Calculated properties

We ran HSE06-D3(BJ)//r2SCAN+rVV10 on the reaction C3H9Si* + H2O → C3H10OSi + H* at a full inhibitor layer of (dimethylamino)trimethylsilane (bound by SiMe3(NMe2) + H* → SiC3H9* + C2H7N; 0.7 per nm²) on methylated amorphous SiO2 with 2.8 Si-CH3/nm² and 1.4 OH/nm² (model of SiOCH) (1.45 nm² of surface per supercell) (remark: r2SCAN+rVV10 missed its lab check on layers' densities and losses; one patch of a glass that a learned potential made; the slab may have a lower form) and found that its activation barrier (from the adsorbed state) is 1.51 eV, its transition-state energy (relative to the separated reactants) is 1.21 eV, its reaction energy (from the separated reactants to the adsorbed products) is -0.37 eV, its reaction energy (from the separated reactants to the separated products) is 0.63 eV and its desorption energy of the gaseous product is 1.00 eV.

When the reaction N-H* + SiMe3(NMe2) → N-SiMe3* + HNMe2 (SiMe3(NMe2) = (dimethylamino)trimethylsilane) on Si(100)-(2×1), with one NH2 and one H on each dimer, and every NH2 on the same side of the row (1.18 nm² cell) is calculated with HSE06-D3(BJ)//r2SCAN+rVV10 (remark: r2SCAN+rVV10 missed its lab check on barriers), the activation barrier (from the adsorbed state) is 1.31 eV and the transition-state energy (relative to the separated reactants) is 0.70 eV.